We ran r²SCAN+U on Fe4F13 (C2/m) and found that its net magnetic moment is 0.06 μB per atom.